First-principles data

intermetallic Ca2Al7 (R-3m) by r²SCAN => magnetic moment 0.0 μB per atom
Ag1 K1 P1 S3 (C2/m) by r²SCAN+rVV10 => magnetic moment 0.0 μB per atom
titanium niobium carbide Ti2NbC2 (C2/c) by r²SCAN => magnetic moment 0.0 μB per atom
dysprosium bismuth telluride DyBiTe3 (R3m) by r²SCAN+rVV10 (remark: 4f moments left out) => magnetic moment 0.0 μB per atom
Ge1 Pd72 Si23 (P1) by r²SCAN => magnetic moment 0.0 μB per atom
bismuth nickel telluride BiNi2Te2 (P6_3/mmc) by r²SCAN+rVV10 => magnetic moment 0.0 μB per atom
zirconium tin oxide Zr6Sn2O (P4/mnc) by r²SCAN => magnetic moment 0.0 μB per atom
BaSr(O2)2 (C2/m) by r²SCAN => magnetic moment 0.0 μB per atom
copper aluminum tungsten oxide CuAl7W12O48 (P1) by r²SCAN (remark: the magnetic order is undecided) => magnetic moment 0.0 μB per atom
zinc titanium nitride ZnTi5N6 (C2/m) by r²SCAN+rVV10 => magnetic moment 0.0 μB per atom
BaSrLaBiO6 (Pc) by HSE => magnetic moment 0.0 μB per atom
Sc4CS2 (R-3m) by r²SCAN+rVV10 => magnetic moment 0.2 μB per atom